C38H22 in P21/c, #14 by HSE06+D3 → calculated band gap 1.9 eV
Co2AgCuAl6 in P3m1, #156 by hybrid DFT (HSE06) → calculated band gap 0.0 eV